{"formula": "Ge3C", "sg": "No. 156", "case": "biaxially strained by -0.8% in the (10-10) plane", "xc": "HSE", "theoretical band-gap energy [eV]": 0.00}